{"formula": "B2 AlCo", "xc": "GGA-PBEsol", "volume [Å³/atom]": 11.2}